Simulation summary

Calculations on a complex of carbon at the oxygen position and titanium at the zirconium position (CO–TiZr) in m-ZrO2 (charge +1, spin 1/2, on the O site with 3 Zr at a mean 2.09 Å, about C1 symmetry, nucleus: Zr with 7 O at 2.03 to 2.38 Å, 3.16 Å from the atom with the most spin) with DD-PBE0 on HSE06 geometries (remark: hardly checked against measurements for such a metal; this charge is never the stable one; the isotropic part lacks core polarization) yield a ⁹¹Zr dipolar hyperfine term T (A∥ = a_iso + 2T) of -2.49 MHz.
With r2SCAN on HSE06 geometries, we obtain for a complex of nitrogen at the oxygen position and silicon at the hafnium position (NO–SiHf) in ZrHfO4 (Pc) (polar orthorhombic phase, Hf and Zr in alternate (001) planes, charge +2, spin 1/2, on the O site with 2 Hf and 2 Zr at a mean 2.19 Å, about C1 symmetry, nucleus: Zr with 6 O at 2.00 to 2.17 Å and 1 N at 2.39 Å, 2.39 Å from the atom with the most spin) (remark: the isotropic part lacks core polarization; in a test radical the isotropic part was over 25% off the all-electron value) a ⁹¹Zr dipolar hyperfine term T (A∥ = a_iso + 2T) of 0.39 MHz.
Calculations on a complex of carbon at the silicon position and zirconium at the silicon position (CSi–ZrSi) in alpha-quartz SiO2 (charge +1, spin 1/2, about C1 symmetry, nucleus: Zr with 4 O at 1.90 to 2.07 Å, part of the defect, 2.98 Å from the atom with the most spin) with r2SCAN on HSE06 geometries (remark: the isotropic part lacks core polarization; in a test radical the isotropic part was over 25% off the all-electron value) yield a ⁹¹Zr dipolar hyperfine term T (A∥ = a_iso + 2T) of -0.07 MHz.
With DD-PBE0 on HSE06 geometries, we obtain for Ge on Al's site next to Zr on Al's site in α-Al2O3 (R-3c) (charge -1, spin 1/2, about C3 symmetry, nucleus: Zr with 6 O at 2.01 to 2.18 Å, part of the defect, 2.68 Å from the atom with the most spin) (remark: the isotropic part lacks core polarization) a ⁹¹Zr dipolar hyperfine term T (A∥ = a_iso + 2T) of -7.40 MHz.
With HSE06 hybrid DFT, we obtain for a complex of aluminum at the silicon position and an oxygen vacancy defect (AlSi–VO) in zircon (ZrSiO4) (charge 0, spin 1/2, about Cs symmetry, nucleus: Zr with 8 O at 2.12 to 2.28 Å, 3.63 Å from the atom with the most spin) (remark: the isotropic part lacks core polarization) a ⁹¹Zr dipolar hyperfine term T (A∥ = a_iso + 2T) of -1.58 MHz.
With DD-PBE0 on HSE06 geometries, we obtain for Ti on Al's site next to Zr on Al's site in wurtzite AlN (P63mc) (charge 0, spin 1, about Cs symmetry, nucleus: Zr with 5 N at 2.03 to 2.70 Å, part of the defect, 2.81 Å from the atom with the most spin) (remark: hardly checked against measurements for such a metal; the ground state is unsure; the orbital term is left out, and may be large; the isotropic part lacks core polarization) a ⁹¹Zr dipolar hyperfine term T (A∥ = a_iso + 2T) of -4.87 MHz.